P substituting for Ni at the Σ3 (111)[1-10] symmetric tilt grain boundary in CsCl-type NiAl, 7.04 solute atoms per nm²; r2SCAN + Landauer transport (remark: this method missed its lab check on pure metals' clean boundaries; the solute changed the boundary's structure; may not be converged); specific resistance added to the clean boundary's: 0.336 fΩ m²; specific resistance: 1.04 fΩ m²; mean electron reflection probability: 52.7 %; Landauer conductance per area: 0.5093 ×10¹⁵ S/m²
Si32P4O74 model of phosphosilicate glass with one phosphorus atom per eight silicon atoms, reaction P-O + NH3 → P-NH2 + H-O of one molecule with one P-O bond, local geometry of one site selected for a low transition state: P–O 1.58 Å, P–O–P 132°, 4 O nearest neighbours at the attacked P, 2 P at the leaving O; PBE0-D3(BJ) on r2SCAN+rVV10 geometries (remark: barely checked against measurements; the glass is a bond-switching model; probably about 0.2 eV too low, to judge by coupled cluster on molecules); transition-state energy (relative to the free gas and the empty glass): 1.38 eV